Simulation summary

Crystal  Symmetry  System  measured  Functional  Remark  Result
orthorhombic Ta₃NbSi₂  Cmcm, No. 63  -  -  r2SCAN meta-GGA  -  mean atomic volume 16.1 Å^3/atom
rhombohedral Co₂PtAl₄  R3m, No. 160  R3m ordering, 50% unlike pairs  -  DFT-LDA  -  N(E) within ~0.4 eV of EF 0.470 states/eV per atom
tetragonal CaAu₂Si₂  I4/mmm, No. 139  -  a = 4.32, c = 10.02 Å (ThCr2Si2 type, single crystal, X-ray diffraction)  r2SCAN meta-GGA  -  a 4.334 Å; c lattice constant 10.04 Å; density 8.631 g cm⁻³; average nearest-neighbor distance ⟨dNN⟩ 2.602 Å
Mg5HgS4Se2  P3m1  -  -  SevenNet-0 (machine-learned potential)  without LO-TO splitting  highest Γ-point phonon frequency 337 cm-1
monoclinic Ti₂Pd₃Au₄  C2/m, No. 12  -  -  HSE06 hybrid DFT  -  formation energy from the elements -0.51 eV per atom
triclinic C₆H₁₆O₁₄  P1̄, No. 2  (001) plane strained biaxially by -1.5%, remaining dimensions unchanged  -  HSE06+D3(BJ)  -  effective mass of electrons 0.66 m0
hexagonal Ba₂PbBr₃I₃  P6̄2c, No. 190  -  -  r2SCAN meta-GGA  -  theoretical electronic band gap 2.51 eV
monoclinic ScLu₅N₆  C2/m, No. 12  -  -  r2SCAN meta-GGA  -  formation energy from the elements -2.09 eV per atom